DFT results

TiNi2Pt2 [P2/c, no. 13], superlattice with 2/2 periodicity by DFT-PBEsol => N(E) within ~0.4 eV of E_F 1.291 states/eV per atom, spin polarisation in the vicinity of the Fermi level -20.52 %, largest local magnetic moment (spin contribution) 0.568 μ_B